{"formula": "bare α-quartz SiO2(0001), closed by siloxane bridges", "case": "band of the antisymmetric Si-O stretch of O bonded to Hf and two Si (the higher in wavenumber of 2 such; one mode per cell) at the reacting site after the step HfCl4 → HfCl3* + Cl*, supercell cross-section 1.4 nm²", "xc": "rev-vdW-DF2", "remark": "the product may have lower forms", "average length of the stretching bonds [Å]": 1.641}
{"formula": "hydroxylated α-Al2O3(0001), with 15.3 bridging OH per nm²", "case": "band of the Si-H stretch of SiH2 bonded to Cl and O (2 modes per cell) at the reacting site after the step O-H* + SiH2Cl2 → O-SiH2Cl* + HCl, 1.4 nm² cell", "xc": "PBEsol", "remark": "the product may have lower forms", "average length of the stretching bonds [Å]": 1.493}
{"formula": "OH/H-terminated Si(100)-(2×1) (one of each per dimer, all OH on the same side of the dimer row)", "case": "band of the symmetric C-H stretch of CH2 bonded to C and N (the higher in wavenumber of 2 such; one mode per cell) at the reacting site after the step O-H* + Hf(NEtMe)4 → O-Hf(NEtMe)3* + HNEtMe, supercell cross-section 1.2 nm²", "xc": "r2SCAN+rVV10", "remark": "the product may have lower forms", "average length of the stretching bonds [Å]": 1.100, "bond-projected interatomic force constant in Cartesian coordinates [eV/Å²]": 27.7}
{"formula": "β-Si3N4(0001) surface terminated with 6.0 NH2 and 6.0 NH per nm²", "case": "band of the Si-N stretch of NH2 bonded to Si (mixed with the motion of the slab's own bonds; 3 modes per cell) at the reacting site before the step N-H* + Hf(NEtMe)4 → N-Hf(NEtMe)3* + HNEtMe, supercell cross-section 1.5 nm²", "xc": "r2SCAN+rVV10", "average length of the stretching bonds [Å]": 1.728, "bond-projected interatomic force constant in Cartesian coordinates [eV/Å²]": 20.2, "band composition (share of the assigned motion) [%]": 66}
{"formula": "hydroxylated monoclinic HfO2(001), with 7.6 bridging OH per nm²", "case": "band of the O-H stretch of hydrogen-bonded OH bonded to two Hf (the higher in wavenumber of 2 such; one mode per cell) at the reacting site after the step O-H* + HfCl4 → O-HfCl3* + HCl, 1.1 nm² cell", "xc": "rev-vdW-DF2", "remark": "the product may have lower forms", "average length of the stretching bonds [Å]": 0.990}